MACE-MPA-0 (machine-learned potential) gives AlCu2InO4 (aluminum copper indium oxide) in #164 a volume of 12.3 Å³/atom.
DFT-PBEsol gives InLiO (indium lithium oxide) in #123 a volume of 13.2 Å³/atom.
WC predicts that the Pt-Ru-Cu-Al compound PtRu6CuAl8 in #47 has a density of states within about 0.4 eV of the Fermi level of 0.498 states/eV per atom.
MACE-MPA-0 (machine-learned potential) gives SiZrCrN3 in P3m1 a volume of 9.6 Å³/atom.